DFT results

Rh(PF3) adsorbed on the Rh(211) surface
functional: rev-vdW-DF2
remark: this method missed its lab check; some starts fell apart, so it may be short-lived
formation energy (against Rh(s), HF(g), PH3(g) and H2(g)): -2.78 eV

surface-bound NbBr2 on silicon-terminated NbSi2(10-12)
functional: optB88-vdW//rev-vdW-DF2
remark: the same calculation in rev-vdW-DF2 missed its lab check; the surface itself rearranges
formation energy (against Nb(s), HBr(g) and H2(g)): -3.63 eV